First-principles data

- Pb2SnZr3O9 (P-3m1): PBEsol lowest Γ-point phonon frequency excluding acoustic modes (imaginary reported as negative) -150.5 cm-1
- Ga2SiO5 (Pnma): MACE-MPA-0 (machine-learned potential) lowest Γ-point phonon frequency excluding acoustic modes (imaginary reported as negative) 84.63 cm-1
- Pd3ZnO4 (Pm-3n): SevenNet-0 (machine-learned potential) lowest Γ-point phonon frequency excluding acoustic modes (imaginary reported as negative) -301.3 cm-1
- LiSe2O2Cl (Imm2): PBE+D3(BJ) lowest Γ-point phonon frequency excluding acoustic modes (imaginary reported as negative) -58.86 cm-1